First-principles data

Ti6SiC2N2 (C2/m) | r2SCAN | volume 11.9 Å³ per atom
monoclinic BaCF (#12) | HSE06 | volume 21.5 Å³ per atom